Within r²SCAN+rVV10, LuMg2N2 in P-3m1 is found to have a ΔH_f of -1.21 eV per atom.

Cs2MoO3 in Cmcm was studied in r²SCAN+U, where its ΔH_f equals -1.82 eV per atom.

Within r²SCAN+rVV10, MgBe3Se4 in Pmn21 is found to have a ΔH_f of -1.03 eV per atom.

ordered Sn0.75Ge0.25S in #146 was studied in r²SCANh, where its ΔH_f equals -0.38 eV per atom.